Computed values

TiS2 (P-3m1); PBE+D3(BJ); mean density of states in a window of roughly ±0.2 eV centred on EF 0.177 states/eV per atom; average Fermi velocity 3.335 10⁵ m/s
Fe (Fm-3m), (111) surface, 7.9 Å film; r2SCAN meta-GGA (remark: doubtful); mean density of states in a window of roughly ±0.2 eV centred on EF 2.276 states/eV per atom
(1 0 0)-oriented CaBe2Ge2-type LaNi2As2 surface, thickness t = 8.4 Å; DFT (PBE); mean density of states in a window of roughly ±0.2 eV centred on EF 0.668 states/eV per atom
(11-20)-oriented Si2CGe surface (P3m1), thickness t = 5.3 Å; DFT (PBE); mean density of states in a window of roughly ±0.2 eV centred on EF 0.534 states/eV per atom